First-principles data

Compound  Space group  Method  Remark  Result
InScCs2Br6  R-3  r2SCAN  without LO-TO splitting  maximum zone-center phonon frequency (no LO-TO splitting) 223 cm-1
GaLaSe2  P21/m  PET-OMAD-S (machine-learned potential)  -  V/N 24 A^3/atom
GeSi3  P-6m2  r2SCAN  -  Debye temperature (elastic) 549.4 K
Sn8CoFe3  P422  LDA+SOC  doubtful  density of states within about 0.4 eV of the Fermi energy 0.756 states/eV per atom; maximum local spin moment 1.829 Bohr magnetons; maximum magnitude of the site-projected orbital moment 0.126 Bohr magnetons
Nb3Ta2N5  P-6m2  r2SCAN  -  calculated energy band gap 0.0 eV
AlTaTiN  P-6m2  PET-MAD-S 1.6 (machine-learned potential)  -  c44 131.1 GPa; VRH Poisson's ratio 0.206; longitudinal wave velocity of the polycrystalline aggregate 6.102 km/s; polycrystalline transverse sound velocity 3.712 km/s; Debye temperature (elastic) 513.4 K
Ga2MgS4  P-42m  PBEsol+D3(BJ)-ATM  -  incompressibility 51 GPa
HgBeS2  Pmn21  PBEsol  -  V/N 19 A^3/atom